## wurtzite AlN (P6₃mc), Hᵢ-Li_Al, charge 0, spin 1/2, about Cs symmetry, nucleus: N with 3 Al at 1.89 to 1.93 Å and 1 Li at 2.10 Å, with the most spin
PBEsol on HSE06 geometries results
isotropic ¹⁴N hyperfine coupling a: 12.1 MHz
axial ¹⁴N hyperfine coupling b (A∥ = a + 2b): 25.0 MHz
quadrupole coupling eQVzz/h of ¹⁴N: 3.83 MHz
net spin on the atom (in its Voronoi cell): 0.539 electrons

## α-GaN, Fᵢ-Al_Ga, charge 0, spin 1/2, about Cs symmetry, nucleus: N with 4 Ga at 1.93 to 1.97 Å, 2.69 Å from the atom with the most spin
PBEsol on HSE06 geometries results
remark: this charge is never the stable one
isotropic ¹⁴N hyperfine coupling a: 15.0 MHz
axial ¹⁴N hyperfine coupling b (A∥ = a + 2b): 5.10 MHz
quadrupole coupling eQVzz/h of ¹⁴N: 0.20 MHz
net spin on the atom (in its Voronoi cell): 0.098 electrons